First-principles data

[r²SCAN+rVV10] MgH4S2Cl2 (C2/m): electron effective mass along b = 0.36 m₀, electron effective mass in a direction tilted 28 degrees from the perpendicular to the ab plane = 0.39 m₀, electron effective mass along a direction 3° from [10−1] = 0.47 m₀